We ran r²SCAN on PdPt9Al2 (space group P4/mmm) and found that its mean Bader basin volume (Pd) is 13.7 Å³, its mean Bader basin volume (Pt) is 17.2 Å³ and its mean Bader basin volume (Al) is 5.0 Å³. We ran r²SCAN on CeEuAu2 (space group No. 11) and found that its plasma frequency is 2.83 eV, its rms Fermi velocity is 3.09 ×10⁵ m/s, its resistivity times mean free path is 21.3 ×10⁻¹⁶ Ω m², its lowest plasma frequency is 2.58 eV, its highest plasma frequency is 2.99 eV and its resistivity times mean free path along best axis is 20.0 ×10⁻¹⁶ Ω m². We ran r²SCAN+rVV10 shifted to the HSE06 gap on FrLiZnSe2 (space group No. 119) and found that its refractive index at long wavelengths is 2.24, its electronic permittivity is 5.00, its refractive index at 589 nm is 2.35, its birefringence at long wavelengths is 0.047, its birefringence at 589 nm is 0.060 and its Abbe number is 12. We ran r²SCAN on Hf8RhCu3 (space group No. 123) and found that its reflectance (450 nm) is 53 %, its reflectance (550 nm) is 53 %, its reflectance (633 nm) is 52 % and its reflectance (650 nm) is 52 %.